First-principles data

Sc2TiNbGe2 [P-4m2], (001) surface, 22.0 Å film; r2SCAN; electronic DOS in a window of about ±0.2 eV centered on the Fermi energy 0.655 states/eV per atom
ScSi2TaO8 [I-4, tetragonal], neutral tantalum-on-silicon antisite (site 1 of 2), 24-atom supercell, elemental reference states; WC (remark: doubtful: it includes the strain energy of another functional's geometry); formation energy 1.3 eV
ScIn3Al4N8 [C2, monoclinic], phosphorus dopant on a nitrogen site (site 1 of 4), 1/16 substitution; r2SCAN; a-axis lattice constant 6.740 Å; b-axis length 9.238 Å; cell length c 6.730 Å; average distance from the dopant site to its 2 nearest neighbors 2.247 Å; atomic volume change ΔΩ/Ω0 3.893 %
zeta′-Au5Sn, palladium dopant on a tin site, 1/4 substitution; r2SCAN (remark: doubtful); substitution energy E_sub 0.0 eV
CaAl4O7 (calcium dialuminate) [C2/c, monoclinic], carbon dopant on an oxygen site (site 1 of 4), 1/28 substitution; rMS-RPBEl; total spin magnetic moment of the cell 2.001 Bohr magnetons; largest atomic spin magnetic moment 0.754 Bohr magnetons
BaIrRhP2 [I-4m2, tetragonal]; PBEsol; volume 19 Å3/atom
Mo3NiB3 [Cmcm, orthorhombic]; PBEsol; electronic DOS in a window of about ±0.4 eV centered on the Fermi energy 0.386 states/eV per atom
pyrite-type GeN2, tantalum dopant on a germanium site, 1/8 substitution; LDA; computed maximum bandgap in the neighbourhood of the Fermi energy 1.044 eV; computed energy separation between the highest filled and lowest empty states 0.000 eV
(0 0 1)-oriented NaSnF2Cl surface [P2_1/m, monoclinic], 7.7 Å thick layer; HSE06; computed minimum direct energy gap 4.977 eV
IrB (iridium monoboride) [P-6m2, hexagonal], (11-20) facet, 13.6 Å thick layer; HSE06; E_vac − EF 5.4 eV
(1 0 1)-oriented Zr5Fe4Rh surface [P4/mmm, tetragonal], 9.3 Å thick layer; LDA; E_vac − EF 3.5 eV
V5S4 [I4/m], Ru substituting for V (7-fold site), 6.67% Ru; HSE06; electronic DOS in a window of about ±0.4 eV centered on the Fermi energy 0.364 states/eV per atom